HSE06 gives a (101) slab of maricite-type VMgAgO₄ (outermost layer O (out of Ag₂VO), subsurface 2 O, Ag₂V (out of Ag₂VO) and V, from the bulk band edges) a conduction band minimum below the vacuum level of 4.26 eV.

HSE06 predicts that a (100) slab of ZnCu₂SiTe₂Se₂ in C2 (outermost layer half a layer of Cu, subsurface Te, from the bulk band edges) has a conduction band minimum below the vacuum level of 3.61 eV.

r2SCAN predicts that a (111̄) slab of Pb₃P₂O₈ in C2/c (outermost layer O, subsurface PbO₃, from the bulk band edges) has a conduction band minimum below the vacuum level of 3.12 eV.

r2SCAN gives a (110) slab of TiZrPb₂O₆ in P4mm (outermost layer ZrTiO₄, subsurface Pb₂O₂, from the bulk band edges) a conduction band minimum below the vacuum level of 2.49 eV.

r2SCAN predicts that a (100) slab of rutile TiO₂ (outermost layer O, subsurface Ti, from the bulk band edges) has a conduction band minimum below the vacuum level of 5.54 eV. As measured, TiO2 (rutile, P42/mnm) has an electron affinity of 4 eV (single crystal, derived from Au barrier height, assuming effective mass 9 m0, Au Schottky barrier).

r2SCAN+rVV10 predicts that the (110) surface of Hg2SnSe4 in I-4 (ending in half a plane of Se over Hg, from the bulk band edges) has a conduction band minimum below the vacuum level of 5.16 eV.

r2SCAN+rVV10 gives a (001) slab of SnPb₃Te₄ in P4/mmm (outermost layer PbTe, subsurface SnTe, from the bulk band edges) a conduction band minimum below the vacuum level of 3.50 eV.

HSE06 gives the (010) surface of Ca2VO4 in Pbam (ending in CaO over O, from the bulk band edges) a conduction band minimum below the vacuum level of 1.19 eV.

HSE06 predicts that a (112) slab of BiGaNi₂Zr₂ in I4̄2d (outermost layer GaBi, subsurface 2 Ni, from the bulk band edges) has a conduction band minimum below the vacuum level of 4.48 eV.

r2SCAN+rVV10 gives a (601̄) slab of SrAs₂O₄ in C2 (outermost layer As (out of SrAsO), subsurface O, AsO, O, SrAsO, O, AsO, O, SrO (out of SrAsO) and SrAsO, from the bulk band edges) a conduction band minimum below the vacuum level of 2.10 eV.

r2SCAN predicts that a (010) slab of Gd₂Si₂O₇ in P1̄ (outermost layer O (out of 3 O), subsurface O, 2 O (out of 3 O) and Si, from the bulk band edges) has a conduction band minimum below the vacuum level of 3.10 eV.

r2SCAN gives a (211) slab of Cu₂LuO₄ in I4₁/a (outermost layer LuO₂, subsurface Cu₃O₂, from the bulk band edges) a conduction band minimum below the vacuum level of 4.86 eV.

HSE06 gives a (010) slab of ScNiLa₂O₆ in P2₁/c (outermost layer O, subsurface O and La₂NiScO₂, from the bulk band edges) a conduction band minimum below the vacuum level of 4.20 eV.

r2SCAN+rVV10 predicts that the (110) surface of Rb2SnTe5 in I4/mcm (ending in half a plane of Rb over Te, from the bulk band edges) has a conduction band minimum below the vacuum level of 2.21 eV.

r2SCAN gives a (001) slab of BaGe₂F₆ in C2/c (outermost layer F, subsurface F and F, from the bulk band edges) a conduction band minimum below the vacuum level of 1.87 eV.

r2SCAN+rVV10 predicts that the (010) surface of Sr5SeS4 in C2/m (ending in Sr5SeS4 over Sr5SeS4, from the bulk band edges) has a conduction band minimum below the vacuum level of 2.12 eV.

r2SCAN+rVV10 predicts that the (11-20) surface of CdSe in P63mc (ending in CdSe over CdSe, from the bulk band edges) has a conduction band minimum below the vacuum level of 4.95 eV. Measurements on CdSe (wurtzite, P63mc) find an electron affinity of 4.95 eV (300 K).

HSE06 gives a (102) slab of chalcopyrite GaAgSe₂ (outermost layer Se, subsurface Ag₂Ga₂Se₂, from the bulk band edges) a conduction band minimum below the vacuum level of 4.58 eV.

r2SCAN predicts that a (112) slab of Hf₂Ba₃O₇ in I4/mmm (outermost layer Ba (out of BaO), subsurface O (out of BaO) and 2 O, from the bulk band edges) has a conduction band minimum below the vacuum level of 0.07 eV.

HSE06 gives a (11̄2) slab of Ge₈Se₇S in P1̄ (outermost layer 4 Se, subsurface Se₃S, from the bulk band edges) a conduction band minimum below the vacuum level of 4.02 eV.

r2SCAN gives a (101̄) slab of TiHfO₄ in P2/c (outermost layer O, subsurface HfTiO₂, from the bulk band edges) a conduction band minimum below the vacuum level of 3.21 eV.

r2SCAN gives a (102̄) slab of IrNa₂K₂O₄ in P2₁/c (outermost layer K, subsurface Na, from the bulk band edges) a conduction band minimum below the vacuum level of 0.82 eV.

HSE06 predicts that a (102) slab of stannite SnCdAg₂S₄ (outermost layer SnCdAg2S4, subsurface SnCdAg2S4, from the bulk band edges) has a conduction band minimum below the vacuum level of 5.05 eV.

HSE06 gives a (101̄7) slab of layered RhLiO₂ (outermost layer half a layer of Li, subsurface O, from the bulk band edges) a conduction band minimum below the vacuum level of 1.67 eV.

HSE06 predicts that a (011) slab of CuBiO₃ in Pnma (outermost layer half a layer of O, subsurface half a layer of Cu, half a layer of O and Bi, from the bulk band edges) has a conduction band minimum below the vacuum level of 5.39 eV.

r2SCAN predicts that a (101̄) slab of TiLa₂CaO₆ in P2₁/c (outermost layer O, subsurface O and O, from the bulk band edges) has a conduction band minimum below the vacuum level of 2.01 eV.

HSE06 predicts that a (100) slab of C₆H₈ClCuN₂ in C2/c (outermost layer H₂Cl, subsurface 2 C, from the bulk band edges) has a conduction band minimum below the vacuum level of 3.69 eV.

HSE06 gives a (102) slab of Hg₂CuBS₄ in I4̄ (outermost layer S, subsurface CuHg₂BS, from the bulk band edges) a conduction band minimum below the vacuum level of 4.72 eV.

HSE06 predicts that a (102) slab of AlInCu₂Se₄ in I4̄ (outermost layer Se, subsurface Cu₂InAlSe₂, from the bulk band edges) has a conduction band minimum below the vacuum level of 4.37 eV.

HSE06 predicts that a (111) slab of ZrAlSbO₆ in P4₂nm (outermost layer O, subsurface Sb, from the bulk band edges) has a conduction band minimum below the vacuum level of 3.28 eV.

HSE06 predicts that a (001) slab of orthorhombic LiO₂ (outermost layer LiO₂, subsurface LiO₂, from the bulk band edges) has a conduction band minimum below the vacuum level of 3.71 eV.

r2SCAN+rVV10 predicts that the (20-1) surface of PdSiSe3 in C2/m (ending in Se over Pd, from the bulk band edges) has a conduction band minimum below the vacuum level of 4.62 eV.